YZn2Ge in P4/mmm, +2.4% biaxial strain in the (001) plane, other dimensions held by HSE06 -> calculated VBM–CBM gap 0.00 eV
O4 Sb1 Ta1 in Pnc2, no. 30 by PBEsol (remark: doubtful: two programs disagree under PBEsol) -> calculated VBM–CBM gap 2.72 eV; vs expt.: O4 Sb1 Ta1 (phase not stated): band gap 3.7 eV (powder)
Mg2Rh in I4/mcm by HSE06 -> calculated VBM–CBM gap 0.00 eV
Ti4AlSnC2 in P-6m2 by SCAN+rVV10 -> calculated VBM–CBM gap 0.00 eV
ordered Mg0.5Hg0.5S0.75Se0.25 in R3m, no. 160, -3% biaxial strain in the (11-20) plane by HISS -> calculated VBM–CBM gap 1.45 eV
ordered Mg0.5Zn0.5O in P-4m2, no. 115 by PBEsol -> calculated VBM–CBM gap 1.88 eV; vs expt.: Mg0.5Zn0.5O (alloy): band gap 4.5 eV (film)
ordered NaAuBaTe0.5Se1.5 in P1, no. 1 by PBEsol -> calculated VBM–CBM gap 1.80 eV
Pt1 Re1 Ti2 in P4/mmm, no. 123 by MS-PBEl -> calculated VBM–CBM gap 0.00 eV
ordered In0.25Al0.25Ga0.5Te0.25Se0.75 in Cm, no. 8, +0.8% biaxial strain in the (100) plane by B1WC -> calculated VBM–CBM gap 1.29 eV
Ag1 In1 Mn2 Te4 in I-42m, no. 121 by DD-RSH-CAM -> calculated VBM–CBM gap 2.14 eV
C1 Ge1 Si6 in R3m, no. 160, at 15 GPa by HSE12s+SOC -> calculated VBM–CBM gap 0.00 eV
Ag5 Cu4 in I4/mmm, no. 139 by HSE06 -> calculated VBM–CBM gap 0.00 eV